First-principles data

| Compound | Symmetry | System | Functional | Remark | Equilibrium activation energy Q for diffusion via Nb vacancies in the Nb-rich limit, measured from its lowest-energy site [eV] | Q (V_Nb mechanism, equilibrium, N-rich, from the most stable site) [eV] |
|---|---|---|---|---|---|---|
| Nb2N (niobium nitride) | P-31m | Au solute, chemical potentials bounded by the elemental phases or spontaneous vacancy formation, competing compounds not considered | RPBE on r2SCAN geometries | the same calculation in r2SCAN missed its lab check | 5.41 | 4.19 |
| Nb4N3 (niobium nitride) | I4/mmm | Sc solute, chemical potentials bounded by the elemental phases or spontaneous vacancy formation, competing compounds not considered | DFT-r2SCAN | this method missed its lab check | 5.31 | 3.68 |